Computed values

| formula | method | magnitude of CQ(Co) [MHz] | highest-frequency Co NQR line [MHz] | O-site Vzz [×10²¹ V/m²] | O quadrupolar asymmetry parameter ηQ | magnitude of CQ(O) [MHz] | highest-frequency O NQR line [MHz] |
|---|---|---|---|---|---|---|---|
| rhombohedral perovskite lanthanum cobaltite | r2SCAN+U | 27.2 | 5.83 | 9.73 | 0.06 | 6.02 | 1.80 |